Computed values

* GaBi (space group P21/m): r2SCAN+rVV10 unscreened plasma energy of free electrons 8.64 eV, least unscreened plasma energy over polarisations 4.92 eV, lowest plasmon 13.67 eV, plasmonic quality −ε1/ε2 at 633 nm 1.2, sunlight absorbed by an opaque piece 16 %, daylight through a 10 nm film 14 %